product complex of the gas-phase ligand exchange HfI₄ + Al(N(CH₃)₂)3 → Hf(N(CH₃)₂)I3 + Al(N(CH₃)₂)2I, singlet
functional: ωB97X-D3(BJ)
scissile Hf–I bond distance: 4.34 Å
Hf-I Mayer bond order (bond broken by the reaction): 0.00
scissile Al–N bond distance: 1.94 Å
Al-N Mayer bond order (bond broken by the reaction): 0.60
Hf-N bond distance (bond that forms during the reaction): 2.24 Å
MBO of the Hf–N bond that forms in the reaction: 0.67